Pb5S4Se (R-3m), (11-20) surface, 4.2 Å film / PBEsol / mean nearest-neighbour distance 2.711 angstrom / distance between the top and bottom atomic planes of the slab 2.048 angstrom / minimum interatomic distance 2.695 angstrom
Ge2SSe (P21/m, No. 11), 2D sheet, 2 layers / rev-vdW-DF2 / mean nearest-neighbour distance 2.481 angstrom / z_max − z_min of the atomic positions 7.814 angstrom / mean interlayer distance 5.257 angstrom